First-principles data

crystal	system	theory	remark	energy of the parent bulk crystal relative to the bulk monoclinic (P21/c) phase [meV per cation]
isolated slab with 2 metal-atom layers built from bulk non-polar Pbcn ZrO2 in the (110) orientation	indexing cell: 5.0 × 5.6 × 5.2 Å, adsorbates: none, symmetry: constrained	one-shot HSE06 on r²SCAN+rVV10 orbitals and geometries	not checked against measurements	108.6
a free-standing (110) film of 3 cation layers cut from tetragonal (P42/nmc) HfO2	indexed on a 3.6 × 3.6 × 5.2 Å cell, bare	r²SCAN on r²SCAN+rVV10 geometries	not checked against measurements	147.5